Simulation summary

compound	symmetry	system	method	remark	mean electron mass [electron masses]	expt.
MgB2H8	P42nm	-0.5% biaxial strain in the (100) plane	r2SCAN+D4	-	0.59	-
Pb2AlTaO6	P4/mmm	-	PBE	doubtful	0.42	-
MgCd₂Zn₂O₅	R3m	-	PBE	-	0.09	-
SiO2	Fd-3m	-	LDA	-	0.61	SiO2 (amorphous): electron mass 0.5 m_e (film, tunnelling effective mass, thermally grown thin oxide, Fowler-Nordheim tunnelling)